r²SCAN ΔSCF on r²SCAN+rVV10 geometries gives a surface O atom (bonded to 3 In, and to Ti of the adsorbate; 0.5 Å below the adsorbate-free surface's top heavy atom; O-In 2.13 to 2.22 Å, O-adsorbate Ti 2.46 Å) beside reacted TiCl4 (split into Cl3Ti (on In and O) and Cl (on In)) on bare bixbyite In2O3(111) (coverage 0.56 per nm²) (remark: its lab check passed, but had no case like this; other products may be lower) an O 1s BE (vs. E_vac of the adsorbate-free surface, one-point calibration to experiment) of 534.97 eV, an O 1s relative binding energy (substrate line set to zero) of 0.03 eV, an O 1s CLS in the initial-state approximation, relative to the substrate peak of 0.09 eV and a final-state component of the O 1s CLS (referenced to the substrate line) of -0.06 eV.